- (-111) surface of monoclinic HfO<sub>2</sub>, hydroxylated with 2.3 terminal and 2.3 bridging OH plus 2.3 H<sub>2</sub>O per nm², reaction O-H* + Hf(NEtMe)4 → O-Hf(NEtMe)3* + HNEtMe (first ligand exchange), 1.31 nm² cell: r²SCAN+rVV10 (remark: other bonds change too) length of the new Hf-O bond in the product 1.90 Å